{"compound": "AgCd2AlTe4", "space_group": "I-42m", "system": "(102) surface", "method": "DFT (r2SCAN)", "surface formation energy [J/m2]": 0.3}
{"compound": "LaRhS3", "space_group": "Pnma", "system": "neutral Rh vacancy", "method": "DFT (r2SCAN)", "ΔM_tot per vacancy [Bohr magnetons]": 1}
{"compound": "Ca2Bi2Se5", "space_group": "P-3m1", "method": "DFT (r2SCAN)", "electronic contribution to the dielectric constant from r2SCAN": 9.14}
{"compound": "Y₁₆Co₄Al₄₈C", "space_group": "No. 44", "system": "nonmagnetic calculation", "method": "DFT (r2SCAN)", "mean atomic volume [Å³ per atom]": 18}
{"compound": "Y₂₄Cu₇NiO₄₈", "space_group": "No. 2", "method": "r²SCAN+U", "remark": "the magnetic order is undecided", "net magnetization [μB/atom]": 0.0}
{"compound": "LuRhO₃", "space_group": "No. 62", "method": "DFT (r2SCAN)", "calculated density [g/cm^3]": 9.79, "decomposition energy (negative if stable) [meV per atom]": -32, "cohesive energy E_c [eV/atom]": 6.07}
{"compound": "In₂SbP", "space_group": "No. 122", "method": "HSE06 with spin-orbit coupling", "calculated band gap [eV]": 0.6}
{"compound": "Ca4Ta6O19", "space_group": "I23", "system": "interstitial H", "method": "the study of a defect (r²SCAN, against HSE06's band edges, with one trapped carrier's self-interaction removed)", "E_f(defect) at E_F = (E_V + E_C)/2 for the most favorable chemical potentials [eV]": -0.58}